Calculated properties

r2SCAN meta-GGA gives LaY<sub>2</sub>InN (lanthanum yttrium indium nitride) (P4/mmm) a color coordinate L* of 76, an a* value of 1, a color parameter b* of 1 and a C*<sub>ab</sub> of 1.
r2SCAN meta-GGA predicts that BaIrAl<sub>2</sub> intermetallic (R-3m) has an average net Bader charge per Ba atom of 1.21 e, an average net Bader charge per Ir atom of -4.22 e and an average net Bader charge per Al atom of 1.50 e.
r2SCAN+rVV10 predicts that RbInThBr6 (P-31c) has a mean Rb Bader volume of 29.6 Å³, a mean In Bader volume of 32.3 Å³, a mean Th Bader volume of 21.4 Å³ and a mean Br Bader volume of 43.9 Å³.
r2SCAN meta-GGA predicts that Ni<sub>3</sub>Cu intermetallic (R-3m) has a magnetization M of 0.51 μB per atom.
When SiO2 (amorphous) is measured, the electronic permittivity is 2.15 (high-frequency dielectric constant). When SiO2 (phase not stated) is measured, the size of the birefringence is 0.009. When SiO2 (quartz, P3121) is measured, the refractive index is 1.553 (at 589.3 nm, 293 K). r2SCAN shifted to the HSE06 gap gives SiO<sub>2</sub> (C2/m) a refractive index in the long-wavelength limit of 1.42, an electronic dielectric constant of 2.01, an optical constant n at 589 nm of 1.42, an optical birefringence (λ → ∞) of 0.002, a refractive-index anisotropy at 589 nm of 0.002 and an Abbe number V<sub>d</sub> of 88.
r2SCAN meta-GGA gives SrRu<sub>2</sub>Si<sub>2</sub> (strontium ruthenium silicide) (Fddd) a bulk elastic modulus of 119 GPa.
r2SCAN meta-GGA predicts that Y<sub>3</sub>IrGa<sub>3</sub>Ge<sub>2</sub> (yttrium iridium gallium germanide) (P-62m) has an ε<sub>1</sub> at 633 nm of 11 and an ε″(633 nm) of 28.
r2SCAN meta-GGA predicts that Hf<sub>2</sub>Ni<sub>2</sub>Ag intermetallic (P4/mbm) has a hafnium electric field gradient (V<sub>zz</sub>) of -13.0 ×10²¹ V/m², a Hf-site field-gradient asymmetry parameter of 0.95, an unsigned quadrupole coupling constant (QCC) of Hf of 1056 MHz, a highest Hf NQR frequency of 204 MHz, a nickel electric field gradient (V<sub>zz</sub>) of 5.88 ×10²¹ V/m² and a Ni-site field-gradient asymmetry parameter of 0.21.
r2SCAN meta-GGA gives Mg3AgGa2 (P4/mmm) an Im ε<sub>inter</sub> at ħω = 0.5 eV of 134, an Im ε<sub>inter</sub> at ħω = 0.75 eV of 74, an Im ε<sub>inter</sub> at ħω = 1 eV of 36, an Im ε<sub>inter</sub> at ħω = 1.25 eV of 16, an Im ε<sub>inter</sub> at ħω = 1.5 eV of 9.5 and an Im ε<sub>inter</sub> at ħω = 2 eV of 7.4.
r2SCAN+U predicts that SrFeO<sub>3</sub> (strontium iron oxide) (P2<sub>1</sub>/m) has a mean atomic volume of 14.8 Å3/atom.
r2SCAN+rVV10 predicts that Ca2MgBi2 (Ibam) has an electron effective mass along [100] of 0.43 m_0, a conduction-band effective mass along c of 0.43 m_0 and an effective mass of electrons along the crystallographic b axis of 1.5 m_0.
r2SCAN+U gives Sr<sub>2</sub>AlV<sub>11</sub>O<sub>22</sub> (strontium aluminum vanadium oxide) (Amm2) an average net Bader charge per Sr atom of 1.66 e, an average net Bader charge per Al atom of 2.56 e, an average net Bader charge per V atom of 2.04 e and an average net Bader charge per O atom of -1.29 e.
r2SCAN meta-GGA gives BaScAu (P4/nmm) an enthalpy of formation of -0.55 eV/atom.
r2SCAN meta-GGA gives Ca<sub>2</sub>InSi (calcium indium silicide) (Amm2) an enthalpy of formation of -0.56 eV/atom.
r2SCAN+rVV10 gives ordered Sr<sub>0.8</sub>Ca<sub>0.2</sub>Se (I4/mmm) a shear modulus of 31.8 GPa, a Young's modulus of 78.1 GPa, a transverse contraction ratio of 0.23, a density ρ of 4.42 g cm⁻³, a bulk modulus −V(∂P/∂V) of 47.8 GPa and a universal anisotropy index A^U of 0.64.
r2SCAN+rVV10 gives C12H6O4·2H2O (P-1) a number of 2p electrons per carbon atom in filled states of 2.6, a normalized first moment of the occupied C 2p projected density of states about the VBM of -4.37 eV, a number of 1s electrons per hydrogen atom in filled states of 0.5, a normalized first moment of the occupied H 1s projected density of states about the VBM of -6.35 eV, a number of 2p electrons per oxygen atom in filled states of 4.7 and a normalized first moment of the occupied O 2p projected density of states about the VBM of -3.90 eV.
r2SCAN meta-GGA gives ScMg<sub>3</sub>Ag intermetallic (Pnma) a resistivity × MFP, worst axis of 22.1 ×10⁻¹⁶ Ω m² and a spin polarization of the current of -10 %.
r2SCAN meta-GGA gives VWMo<sub>2</sub> intermetallic (Fm-3m) an average net Bader charge per V atom of 0.81 e, an average net Bader charge per W atom of -0.35 e and an average net Bader charge per Mo atom of -0.23 e.
r2SCAN meta-GGA gives Ba<sub>4</sub>Pd<sub>3</sub>Au intermetallic (Pmm2) an average net Bader charge per Ba atom of 1.17 e, an average net Bader charge per Pd atom of -1.18 e and an average net Bader charge per Au atom of -1.15 e.
r2SCAN+rVV10 gives Ca<sub>2</sub>PuI<sub>6</sub> (calcium plutonium iodide) (C2/m) a calculated energy gap for the semiconducting spin direction of 3.92 eV.
r2SCAN meta-GGA predicts that Pd<sub>4</sub>Ag<sub>4</sub>Au intermetallic (I4/mmm) has a mean Pd Bader volume of 16.2 Å³, a mean Ag Bader volume of 15.5 Å³ and a mean Au Bader volume of 18.6 Å³.
r2SCAN meta-GGA predicts that the 119Sn Mössbauer parameters of SnV<sub>3</sub>O<sub>9</sub> (tin vanadium oxide) (Cc) has a δ<sub>IS</sub> (Sn, rel. to CaSnO<sub>3</sub> or SnO<sub>2</sub>) of -0.02 mm/s, a nuclear quadrupole splitting of Sn of -0.19 mm/s, a tin electric field gradient (V<sub>zz</sub>) of 2.13 ×10²¹ V/m² and a Sn-site field-gradient asymmetry parameter of 0.66.
r2SCAN+U gives CaEu<sub>3</sub>V<sub>4</sub>O<sub>12</sub> (calcium europium vanadium oxide) (Pm) a N(E<sub>F</sub>) of 0.64 per eV per atom.
r2SCAN meta-GGA gives Ti<sub>5</sub>Sn intermetallic (P-62m) a mean atomic volume of 17.9 Å3/atom.